Compound	Space group	Method	Result
beta-Ti(H2PO4)(PO4)	-	r2SCAN+rVV10	electrons per atom (filled shells, Ti 3d) 1.9; band centre from the valence band top (filled shells, Ti 3d) -3.95 eV; electrons per atom (filled shells, H 1s) 0.3; band centre from the valence band top (filled shells, H 1s) -7.94 eV; electrons per atom (filled shells, P 3p) 1.1; band centre from the valence band top (filled shells, P 3p) -5.45 eV
Y2Pd3AgAl4	P-4m2	r2SCAN	electrons per atom (filled shells, Y 4d) 1.9; band centre from the Fermi level (filled shells, Y 4d) -2.12 eV; electrons per atom (filled shells, Pd 4d) 9.3; band centre from the Fermi level (filled shells, Pd 4d) -3.70 eV; electrons per atom (filled shells, Ag 4d) 9.7; band centre from the Fermi level (filled shells, Ag 4d) -5.70 eV
C19H17NO2	No. 2	r2SCAN+rVV10	formation energy -0.09 eV/atom
Fe5Co3	P2/m	r2SCAN	magnetisation 2.47 T; spin polarisation at Fermi level -27 %
Na4MnGe2Se6	No. 5	r2SCAN shifted to the HSE06 gap	refractive index at long wavelengths 2.33; electronic permittivity 5.44; refractive index at 589 nm 2.49; birefringence at long wavelengths 0.139; birefringence at 589 nm 0.157; onset of direct absorption at 1 per μm 2.88 eV
Co3Te2Se2	C2/m	r2SCAN	elastic constant (C11) 133 GPa; elastic constant (C12) 56.8 GPa; elastic constant (C13) 34.1 GPa; elastic constant (C22) 165 GPa; elastic constant (C23) 47.5 GPa; elastic constant (C33) 119 GPa
Mg3In8	No. 12	r2SCAN	states at the Fermi level 0.38 per eV per atom
Cs2CaCoCl6	Fm-3m	r2SCAN+U+rVV10	electron effective mass 37.00 m_e